Computed values

Q: What does RPBE//rev-vdW-DF2 give for the splitting of adsorbed CO into adsorbed carbon and oxygen atoms on the molybdenum (110) surface already carrying 10.7 fluorine atoms per square nanometer (1.12 nm² cell) (remark: not checked against measurements; the layer rearranges into a higher form than its reference, and a lower one may exist; the layer has a lower arrangement that the search missed)?
A: The ΔE of reaction with adsorbates at infinite separation is -1.28 eV.

Q: What does r2SCAN ΔSCF on r2SCAN+rVV10 geometries give for a C atom (in C9H21O3Ti; bonded to H, O and 2 C; one of 3 alike) of the adsorbed product of the step N-H* + Ti(OiPr)4 → N-Ti(OiPr)3* + iPrOH on TiN(111) with a complete NH monolayer at the would-be N positions (coverage 1.08 per nm²) (remark: not checked against measurements; an idealized termination; the product may have lower forms)?
A: The initial-state part of the C 1s shift (relative to C bonded to H, O and 2 C in gaseous Ti(OiPr)4, after adding the adsorbate-free surface's work function) is -0.14 eV.

Q: What does r2SCAN on r2SCAN+rVV10 geometries give for a surface O atom (bonded to Ta, and to Ti of the adsorbate; 1.0 Å below the adsorbate-free surface's top heavy atom) beside the adsorbed product of the step O-H* + O-Ti(NMe2)3* → (O)2Ti(NMe2)2* + HNMe2 (earlier: Ti(NMe2)4 binds at O-H and loses NMe2 as HNMe2) on amorphous Ta2O5 with 4.7 OH groups/nm² (coverage 0.79 per nm²) (remark: one small patch, and a learned potential made the glass; the surface is metastable, as it has a lower form; the product may have lower forms)?
A: The ground-state QTAIM charge of O is -1.12 e and the Bader charge on O in the core-hole state, including the charge of the hole is -0.71 e.

Q: What does harmonic transition-state theory on rev-vdW-DF2 give for the reaction (CH3)2NNH2* → N(CH3)2* + NH2* on Ru(0001) precovered with 1.3 dmpd per nm² (1.59 nm² cell, dmpd: 2,4-dimethylpentadienyl) (remark: this method missed its lab check on clean surfaces' barriers; any barrier to entering the layer is left out; may be too fast, as any rise to the separated fragments isn't counted)?
A: The log10 of the probability of reaction per impinging gas molecule at 300 °C, provided the layer does not block it is 0.0.

Task: estimate the DFT-r2SCAN result for B on Si's site next to Ti on Hf's site in HfSiO4 (I41/amd) (in its lowest form at each charge) (remark: the pair may not be bound; the supercell may bias an open shell's anisotropy; not checked against measurements).
Answer: lowest principal value of the elastic dipole tensor for q = -2, E_F = E_VBM (positive = expansive) -11.9 eV, elastic dipole P_mid (intermediate eigenvalue, positive for outward expansion of the crystal), charge -2, E_F = VBM -7.8 eV and largest principal elastic dipole component, q = -2, Fermi level referenced to and set at the VBM (positive sign for lattice dilation) -6.6 eV

Q: What does DFT-r2SCAN give for a Ga atom (bonded to 4 O; 3.61 Å from the defect) at interstitial H (charge +1; as a hydroxyl; nearest metals Ga at 2.4 Å, Ga at 2.5 Å, Zn at 2.9 Å, In at 3.1 Å and Ga at 3.2 Å) in amorphous In-Ga-Zn oxide (In:Ga:Zn = 1:2:1) (remark: not checked against measurements; a learned potential made the glass; without the cell's charged background, about 0.2 eV higher per unit of positive charge; with the core hole its sign may differ)?
A: The initial-state Ga 1s core-level shift (CLS) from the mean Ga binding energy in the defect-free film is -0.29 eV and the initial-state chemical shift of the Ga 1s XPS binding energy from the same atom's defect-free value is 0.10 eV.

Task: estimate the r2SCAN+rVV10 result for the reaction Hf(OCH3)* + F* + Si(CH3)3(OCH3)(g) → Hf(OCH3)2* + SiF(CH3)3(g) at a top Hf atom (originally bonded to 6 F; already out on the surface, 6.3 Å from its lattice site) on fluorinated (-111) surface of monoclinic HfO2 with 18.3 F atoms per nm² (in a rebuilt form of the surface, 1.31 nm² cell) (remark: not checked against measurements; includes a rearrangement of the surface; the surface has many rebuilt forms, and lower ones may exist; the surface is metastable, as it has a lower form).
Answer: reaction energy of the ligand's uptake -0.37 eV

Task: estimate the binary-encounter-Bethe (BEB) theory on G0W0 levels//ωB97X-D3(BJ) result for gaseous SeH(OtBu) (name: (tert-butoxo)hydridoselenium) (remark: not checked against measurements).
Answer: total electron-impact ionization cross section at 70 eV 17.9 Å², total electron-impact ionization cross section at 100 eV 17.4 Å², total electron-impact ionization cross section at 200 eV 13.7 Å², total electron-impact ionization cross section at 500 eV 7.95 Å² and total electron-impact ionization cross section at 1000 eV 4.80 Å²

Q: What does ωB97M-V//r2SCAN+rVV10 give for OH adsorbed on bare GaSb(110) (coverage 0.63 per nm², intact) (remark: the same calculation in r2SCAN+rVV10 missed its lab check)?
A: The E_slab+ads − E_slab − E_ads,free is -2.73 eV.

Q: What does PBEsol ΔSCF on r2SCAN+rVV10 geometries give for a surface O atom (bonded to 2 H and Hf; donating an H bond to Cl, donating an H bond to O; 1.2 Å below the adsorbate-free surface's top heavy atom) beside intact adsorbed GaCl3 on amorphous HfO2 with 6.7 OH groups/nm² (coverage 0.84 per nm²) (remark: its lab check passed, but had no case like this; one small patch, and a learned potential made the glass; a bond of the surface opens)?
A: The BE(O 1s) relative to E_vac of the surface prior to adsorption (single-line experimental calibration) is 537.59 eV and the O 1s CLS relative to the substrate component is 3.08 eV.

Q: What does DFT-r2SCAN give for a H–S defect pair (H_i–S_C) in diamond (C) (in its lowest form at each charge)?
A: The Ω_rel for q = -1 with E_F at the valence-band maximum is 11.7 Å3, the trace of the relaxation volume tensor for q = -1, E_F at the CBM is 10.9 Å3, the lower bound over defect orientations of the formation energy change per unit tensile biaxial strain in the (001) plane, charge -1, Fermi level at VBM is -726 meV/%, the max. slope of formation energy vs. (001) biaxial tensile strain across orientational variants of the defect, q = -1, E_F = VBM is -520 meV/%, the rate of change of the formation energy with uniaxial-stress tensile strain along [110], q = -1, Fermi energy at the valence band edge, lowest value over orientations is -599 meV/% and the maximum strain derivative of the defect formation energy over orientations, uniaxial tension along [110], charge state -1, Fermi level at the VBM is -117 meV/%.

Q: What does G0W0@ωB97X-D3(BJ)//ωB97X-D3(BJ) give for gaseous Zn(CF3) (name: (trifluoromethyl)zinc) (remark: not checked against measurements)?
A: The negative of the energy of occupied level 1 relative to vacuum, counted from the highest, degenerate levels grouped is 8.5 eV, the negative of the energy of occupied level 2 relative to vacuum, counted from the highest, degenerate levels grouped is 11.1 eV, the negative of the energy of occupied level 3 relative to vacuum, counted from the highest, degenerate levels grouped is 12.0 eV, the negative of the energy of occupied level 4 relative to vacuum, counted from the highest, degenerate levels grouped is 14.7 eV, the negative of the energy of occupied level 5 relative to vacuum, counted from the highest, degenerate levels grouped is 15.3 eV and the negative of the energy of occupied level 6 relative to vacuum, counted from the highest, degenerate levels grouped is 16.3 eV.